Simulation summary

## monoclinic HfO2 (P21/c), Nb on Hf's site next to interstitial N, charge -1, spin 1/2, about C1 symmetry, nucleus: Hf with 7 O at 2.03 to 2.27 Å, 3.95 Å from the atom with the most spin
PBEsol on HSE06 geometries results
remark: this charge is never the stable one
site spin magnetisation (Voronoi-cell integration): 0.007 electrons

## zircon-type ZrSiO₄, substitutional Al on the Si site, charge +1, spin 1, about C2 symmetry, nucleus: Zr with 8 O at 2.06 to 2.30 Å, 2.22 Å from the atom with the most spin, mean of 2 alike
PBEsol on HSE06 geometries results
remark: a lower, rearranged state exists; not a gapped ground state in this method
site spin magnetisation (Voronoi-cell integration): -0.008 electrons